Computed values

Calculations on the bimolecular gas-phase exchange WCl5 + Si2H6 → WHCl4 + SiH3SiH2Cl with transition-state theory with Eckart tunneling on ωB97M-V//ωB97X-D3(BJ) (remark: not checked against measurements; strong spin-orbit coupling is left out) yield a log10 of the rate constant in cm³ molecule⁻¹ s⁻¹ (100 °C, high-pressure limit) of -22.0, a log10 of the rate constant in cm³ molecule⁻¹ s⁻¹ (200 °C, high-pressure limit) of -20.4, a log10 of the rate constant in cm³ molecule⁻¹ s⁻¹ (300 °C, high-pressure limit) of -19.3 and a log10 of the rate constant in cm³ molecule⁻¹ s⁻¹ (400 °C, high-pressure limit) of -18.6.
Calculations on 1L-SnS (SnS-type) (at +4% strain along the armchair axis with the other axis held, in a form with the cell's two metals shifted opposite ways, on the polar form's lattice) with DFT-r2SCAN (remark: not checked against measurements) yield an energy relative to the polar form of 121.41 meV per 4-atom cell.
Calculations on MoO2Cl2 adsorbed on a full inhibitor layer of butanal (bound by butanal → C4H7O* + ½ H2; 5.6 per nm²), less one molecule per cell, on TiN(100) (clean surface) (in-plane cell area 1.78 nm²) with r²SCAN+rVV10 (remark: not checked against measurements) yield a molecular adsorption energy (negative if bound) of -2.19 eV.
With BEEF-vdW on rev-vdW-DF2 geometries, we obtain for an ordered monolayer of the alcohol C18H38O (R-OH → RO* + ½ H2, R = octadecyl) on bare (111)-oriented copper surface (Γ = 5.21 molecules nm⁻², 2/cell) (remark: this kind of calculation missed its lab check; such changes were mostly too negative) a change in work function on coating of -1.31 eV.
With r²SCAN+rVV10 on rescaled rev-vdW-DF2 geometries, we obtain for B in place of one Si atom 0.4 Å below the Si-terminated NbSi2(10-12) surface (B relaxes off the site) (remark: the same calculation in rev-vdW-DF2 missed its lab check on pure metals) a substitution energy (B taken from gaseous BH3 minus 3/2 H2, Si returned to solid Si) of -0.26 eV and a segregation energy (from the like site 4.1 Å deep, negative if this site is favored) of -1.00 eV.
Calculations on orthorhombic dinickel silicide(102) surface (space group No. 62) (outer planes as cut: Si/Ni/Ni/Ni2 at depths of 0.0/0.2/0.7/1.1 Å, axes: 5.0 × 3.7 × 7.0 Å) with optB88-vdW//rev-vdW-DF2 (remark: not checked against measurements) yield a surface energy (at mid-range chemical potentials) of 2.38 J/m2.
With DFT-r2SCAN, we obtain for an O atom (bonded to 1 Ga and 3 Zn; to 1 Ga and 2 Zn without the defect; 3.38 Å from the defect) at an O vacancy (charge 0; the missing O was bonded to 1 Ga and 3 Zn; nearest metals Ga at 1.6 Å, Zn at 1.8 Å, Zn at 2.5 Å, Zn at 2.7 Å and Ga at 3.6 Å) in amorphous Ga-Zn-O with Ga:Zn = 1:1 (remark: such values missed their lab check; a learned potential made the glass) a quadrupole coupling C_Q of ¹⁷O of 2.69 MHz and a field-gradient asymmetry η of 0.34.
With RPBE//rev-vdW-DF2, we obtain for bond cleavage in MoO(OH)Cl2* yielding MoOCl2* and OH* on a hexagonal MoSi2(10-11) surface terminated by Si atoms an activation barrier from the adsorbed reactant of 0.30 eV.
With PBEsol ΔSCF on r²SCAN geometries, we obtain for a pair made of a C substitutional on Si and a Ge substitutional on Si in beta-silicon nitride (charge 0, atom: C with 4 N at 1.50 to 1.56 Å, part of the defect) (remark: such values missed their lab check) a core-level C 1s binding-energy shift (relative to C on Si's site at charge 0) of 0.01 eV.
Calculations on an O atom (bonded to 2 In and 1 Ga; 2.65 Å from the defect) at an O vacancy holding one H (charge -1; as H on metal; the missing O was bonded to 1 In and 2 Zn; nearest metals Zn at 1.9 Å, In at 2.4 Å, Zn at 2.8 Å, Ga at 3.2 Å and Ga at 3.4 Å) in amorphous InGaZnO4 of low density (5.24 g/cm³) with DFT-r2SCAN (remark: not checked against measurements; a learned potential made the glass; metals trap two of the electrons, and in HSE06 such forms are almost never as stable as charge +1; without the cell's charged background, about 0.2 eV higher per unit of positive charge; with the core hole its sign may differ) yield an initial-state O 1s binding-energy shift (relative to its element's mean in the defect-free film) of 0.23 eV and an initial-state O 1s binding-energy shift (relative to the same atom without the defect) of 0.36 eV.
With DFT-r2SCAN, we obtain for a Zn atom (bonded to 4 O; 3.18 Å from the defect) at interstitial H (charge -1; as H on metal; nearest metals Zn at 1.6 Å, Zn at 1.9 Å, In at 2.7 Å, Zn at 2.9 Å and Zn at 2.9 Å) in amorphous In-Zn-O with In:Zn = 1:3 (remark: such values missed their lab check; a learned potential made the glass; usually not the lowest form at this charge; includes a lasting rearrangement of the glass) a quadrupole coupling C_Q of ⁶⁷Zn of 19.7 MHz and a field-gradient asymmetry η of 0.21.
With DFT-PBEsol, we obtain for Sn-doped polar orthorhombic HfO2 (Pca2₁) with Sn on 18.8% of cation sites (cell relaxed to zero stress, single Hf26Sn6O64 SQS, lowest-energy polarization inversion path found with no imposed uniformity, 32 f.u.) (remark: not checked against measurements; the path passes a structure below both polar states; the saddle is unconfirmed; its saddle is one of uniform reversal) a switching barrier of 28.9 meV per formula unit.